First-principles data

With ωB97X-D3(BJ), we obtain for gaseous Ta(SH)4 (name: tetrakis(sulfanyl)tantalum) a shortest Ta-S distance (center to ligand) of 2.337 Å, a longest Ta-S distance (center to ligand) of 2.352 Å, a smallest S-Ta-S angle of 107 degrees and a largest S-Ta-S angle of 112 degrees.